| compound | case | theory | remark | result |
|---|---|---|---|---|
| the transition state of the gas-phase ligand exchange SiCl(CH3)3 + SiCl(CH3)3 → SiCl2(CH3)2 + Si(CH3)4 | singlet path, step 1 of 2 | ωB97X-D3(BJ) | - | Si-C bond length (bond that breaks during the reaction) 1.90 angstrom; Mayer bond order (MBO) of the Si–C bond cleaved during the reaction 0.97; Si-Cl bond length (bond that breaks during the reaction) 2.73 angstrom; Mayer bond order (MBO) of the Si–Cl bond cleaved during the reaction 0.39; Si-Cl internuclear distance for the bond formed in going from reactants to products 3.61 angstrom; silicon-chlorine bond order from Mayer analysis for the bond that the reaction forms 0.05 |
| 4H-silicon carbide | Cl_C-N_i, 4H polytype, charge -1, spin 1/2, on the hexagonal site of C, about Cs symmetry, nucleus: Cl with 3 Si at 1.94 to 2.41 Å and 1 N at 2.16 Å, part of the defect, 1.94 Å from the atom with the most spin | PBEsol on HSE06 geometries | the isotropic part lacks core polarization; in a test radical the isotropic part was over 25% off the all-electron value | isotropic hyperfine parameter A_iso of chlorine-35 20.6 MHz; ³⁵Cl dipolar hyperfine constant T (A∥ = a_iso + 2T) 3.39 MHz |